Calculated properties

With transition-state theory on r2SCAN+rVV10 (no better than guessing on published processes), we obtain for the initial uptake of SiCl4 with no inhibitor on pristine p(2×2) Ge(100) with tilted dimers versus an amorphous SiO$_{2}$ surface with a coverage of 4.1 OH per nm² (precursor supplied at 10 Pa) (remark: this method missed its lab check on sticking probabilities; first steps on ideal surfaces, not a film's selectivity; one patch of a glass that a learned potential made; the reference surface relaxed to a lower form; the slab has a lower form; this approach missed its lab check on selectivity; uptake on bare Ge may be too low) a log10 uptake rate ratio (bare Ge to SiO$_{2}$) at 400 °C of 4.7.